| Formula | Space group | Method | Remark | ΔH_mix relative to PtS2 (Pnnm) and PdS2 (Pnnm) [meV/atom] |
|---|---|---|---|---|
| monoclinic PdPt3S8 | C2/m | r2SCAN | doubtful: the cell and its end members may not have kept one structure | 47.3 |
| orthorhombic PdPtS4 | Fdd2 | PET-OMat-S (machine-learned potential) | doubtful: the cell and its end members may not have kept one structure | 16.2 |